DFT results

compound	system	method	remark	transition-state level, with the zero of energy at the separated reactants [eV]	activation barrier from the adsorbed state [eV]
a-SiO₂ (4.1 OH/nm²)	reaction O-H* + Mo(NtBu)2(NMe2)2 → O-Mo(NtBu)2(NMe2)* + HNMe2 (Mo(NtBu)2(NMe2)2 = bis(tert-butylimido)bis(dimethylamido)molybdenum) at a full inhibitor layer of butylphosphonic acid (bound by BuPO3H2 + OH* → PC4H10O3* + H2O; 3.4 per nm²), 1.45 nm² surface unit cell	r2SCAN+rVV10	not checked against measurements; from a constrained structure, not a true saddle; one patch of a glass that a learned potential made; the slab has a lower form	3.82	4.76